[r²SCAN] monoclinic ZrO2 in P2_1/c, substitutional tellurium on the oxygen site, charge +2, on the O site with 3 Zr at 2.05 to 2.16 Å, atom: Zr with 6 O at 2.03 to 2.29 Å and 1 Te at 2.63 Å, 2.5 Å from the defect: ground-state Bader charge of Zr = 2.47 e, Δq_Bader(Zr) relative to the pristine bulk = -0.19 e